Computed values

elementary step SiH₃OC(CH₃)(CHC(CH₃)(O))* → SiH₂OC(CH₃)(CHC(CH₃)(O))* + H* over the Co/Si-terminated CoSi₂(110) slab; rev-vdW-DF2 (remark: it probably has a faster way to split); Si-H distance in the transition state (breaking bond) 1.62 Å; magnitude of the transition state's imaginary frequency (rigid slab) 332 cm-1; net Bader charge on the adsorbate in the transition state -1.56 e; zero-point correction to the forward barrier -0.08 eV
the reaction SiH3F* → SiH2F* + H* on Si-terminated C54-TiSi2(111); rev-vdW-DF2 (remark: DFT didn't follow the whole path; the saddle is mainly another motion than the bond's breaking); Si-H distance in the transition state (breaking bond) 1.57 Å; magnitude of the transition state's imaginary frequency (rigid slab) 124 cm-1; net Bader charge on the adsorbate in the transition state -0.18 e; zero-point correction to the forward barrier 0.01 eV
surface reaction SiH₂I₂* → SiHI₂* + H* on the Si-terminated IrSi(011) surface (axes b < a < c); rev-vdW-DF2 (remark: it probably has a faster way to split); Si-H distance in the transition state (breaking bond) 1.57 Å; magnitude of the transition state's imaginary frequency (rigid slab) 65 cm-1; net Bader charge on the adsorbate in the transition state 0.09 e; zero-point correction to the forward barrier -0.02 eV
the reaction SiH3* → SiH2* + H* on Ru(0001); rev-vdW-DF2; Si-H distance in the transition state (breaking bond) 2.24 Å; magnitude of the transition state's imaginary frequency (rigid slab) 264 cm-1; net Bader charge on the adsorbate in the transition state 0.27 e
SiH₂Cl* → SiHCl* + H* on Ni/Si-terminated NiSi(111); rev-vdW-DF2; Si-H distance in the transition state (breaking bond) 2.12 Å; magnitude of the transition state's imaginary frequency (rigid slab) 684 cm-1; net Bader charge on the adsorbate in the transition state -0.04 e; zero-point correction to the forward barrier -0.07 eV
surface reaction SiH₃CH₂CHCH₂* → SiH₂CH₂CHCH₂* + H* on the Si-terminated PtSi(011) surface (axes b < a < c); rev-vdW-DF2 (remark: the saddle has no imaginary mode on a rigid slab; the barrier may be too low, as DFT didn't follow the whole path); Si-H distance in the transition state (breaking bond) 1.92 Å; net Bader charge on the adsorbate in the transition state -0.88 e; zero-point correction to the forward barrier -0.03 eV
the reaction SiH2Cl2* → SiHCl2* + H* on Si-terminated MnP-type RhSi(011) (axes b < a < c); rev-vdW-DF2; Si-H distance in the transition state (breaking bond) 1.59 Å; magnitude of the transition state's imaginary frequency (rigid slab) 28 cm-1; net Bader charge on the adsorbate in the transition state -0.07 e; zero-point correction to the forward barrier -0.01 eV
decomposition step of surface-bound cyclic CH(SiH₂)CHCHCHCH to cyclic CH(SiH)CHCHCHCH plus adsorbed H on Co/Si-terminated CoSi(100); rev-vdW-DF2; Si-H distance in the transition state (breaking bond) 2.54 Å; magnitude of the transition state's imaginary frequency (rigid slab) 245 cm-1; net Bader charge on the adsorbate in the transition state -0.17 e; zero-point correction to the forward barrier -0.07 eV
SiH₂Cl* → SiHCl* + H* on Mo(321); rev-vdW-DF2; Si-H distance in the transition state (breaking bond) 2.03 Å; magnitude of the transition state's imaginary frequency (rigid slab) 582 cm-1; net Bader charge on the adsorbate in the transition state -0.78 e; zero-point correction to the forward barrier -0.07 eV
reaction Si₂H₆* + Br* → SiH₃SiH₂* + HBr* on Si-terminated TaSi₂(101̄2); rev-vdW-DF2; Si-H distance in the transition state (breaking bond) 2.69 Å; H-Br distance in the transition state (forming bond) 1.77 Å; magnitude of the transition state's imaginary frequency (rigid slab) 708 cm-1; net Bader charge on the adsorbate in the transition state -0.68 e; zero-point correction to the forward barrier -0.11 eV
reaction Si3H8* + Cl* → SiH3SiH2SiH2* + HCl* on Mo/Si-terminated tetragonal MoSi2(110); rev-vdW-DF2; Si-H distance in the transition state (breaking bond) 2.13 Å; H-Cl distance in the transition state (forming bond) 1.44 Å; magnitude of the transition state's imaginary frequency (rigid slab) 135 cm-1; net Bader charge on the adsorbate in the transition state -0.84 e; zero-point correction to the forward barrier -0.11 eV
the reaction SiH2OCH(CH2N(CH3)2)(CH3)* → SiHOCH(CH2N(CH3)2)(CH3)* + H* on Ni(111); rev-vdW-DF2; Si-H distance in the transition state (breaking bond) 2.05 Å; magnitude of the transition state's imaginary frequency (rigid slab) 506 cm-1; net Bader charge on the adsorbate in the transition state 0.42 e
elementary step SiH₃OC(CH₃)(CHC(CH₃)(O))* → SiH₂OC(CH₃)(CHC(CH₃)(O))* + H* over the Pt(111) slab; rev-vdW-DF2 (remark: it probably has a faster way to split; the saddle is mainly another motion than the bond's breaking); Si-H distance in the transition state (breaking bond) 1.58 Å; magnitude of the transition state's imaginary frequency (rigid slab) 42 cm-1; net Bader charge on the adsorbate in the transition state 0.26 e; zero-point correction to the forward barrier -0.01 eV
reaction SiH₄* → SiH₃* + H* on Ru/Si-terminated CsCl-type RuSi(110); rev-vdW-DF2 (remark: it probably has a faster way to split); Si-H distance in the transition state (breaking bond) 3.26 Å; magnitude of the transition state's imaginary frequency (rigid slab) 485 cm-1; net Bader charge on the adsorbate in the transition state -0.01 e; zero-point correction to the forward barrier -0.07 eV
hydrogen atom transfer from adsorbed SiHN(C(CH₃)(NCH(CH₃)₂))(CH(CH₃)₂) to the Co(0001) surface leaving adsorbed SiN(C(CH₃)(NCH(CH₃)₂))(CH(CH₃)₂); rev-vdW-DF2; Si-H distance in the transition state (breaking bond) 1.92 Å; magnitude of the transition state's imaginary frequency (rigid slab) 528 cm-1; net Bader charge on the adsorbate in the transition state -0.43 e; zero-point correction to the forward barrier -0.15 eV
the reaction SiH3Cl* → SiH2Cl* + H* on Ni-terminated δ-Ni2Si(100) (axes b < a < c); rev-vdW-DF2 (remark: it probably has a faster way to split); Si-H distance in the transition state (breaking bond) 2.10 Å; magnitude of the transition state's imaginary frequency (rigid slab) 434 cm-1; net Bader charge on the adsorbate in the transition state -0.07 e; zero-point correction to the forward barrier -0.04 eV
SiHCl₂* → SiCl₂* + H* on Si/Ti-terminated Ti₅Si₃(0001); rev-vdW-DF2 (remark: the program warned about an electronic state); Si-H distance in the transition state (breaking bond) 2.10 Å; magnitude of the transition state's imaginary frequency (rigid slab) 559 cm-1; net Bader charge on the adsorbate in the transition state -1.22 e; zero-point correction to the forward barrier -0.05 eV
SiH₂F* → SiHF* + H* on Rh(211); rev-vdW-DF2; Si-H distance in the transition state (breaking bond) 2.18 Å; magnitude of the transition state's imaginary frequency (rigid slab) 225 cm-1; net Bader charge on the adsorbate in the transition state 0.49 e; zero-point correction to the forward barrier -0.02 eV
SiH₄* → SiH₃* + H* on Ir(111) already carrying 7.8 × 10¹⁴ Si adatoms/cm², slab cell with a surface area of 1.03 nm²; rev-vdW-DF2; Si-H distance in the transition state (breaking bond) 1.65 Å; magnitude of the transition state's imaginary frequency (rigid slab) 257 cm-1; net Bader charge on the adsorbate in the transition state -0.09 e; zero-point correction to the forward barrier -0.07 eV
loss of one H atom from adsorbed SiH₂Cl to the surface, forming SiHCl* and H*, on Si-terminated NiSi₂(111); rev-vdW-DF2; Si-H distance in the transition state (breaking bond) 1.74 Å; magnitude of the transition state's imaginary frequency (rigid slab) 84 cm-1; net Bader charge on the adsorbate in the transition state -0.38 e; zero-point correction to the forward barrier -0.06 eV
loss of one H atom from adsorbed SiHF to the surface, forming SiF* and H*, on Si-terminated NbSi₂(101̄2); rev-vdW-DF2; Si-H distance in the transition state (breaking bond) 1.95 Å; magnitude of the transition state's imaginary frequency (rigid slab) 321 cm-1; net Bader charge on the adsorbate in the transition state -0.45 e; zero-point correction to the forward barrier -0.06 eV
HfSi(210) surface reaction SiHCl* → SiCl* + H* (Si-terminated slab, cell edges b < c < a); rev-vdW-DF2; Si-H distance in the transition state (breaking bond) 2.13 Å; magnitude of the transition state's imaginary frequency (rigid slab) 775 cm-1; net Bader charge on the adsorbate in the transition state -0.79 e; zero-point correction to the forward barrier -0.08 eV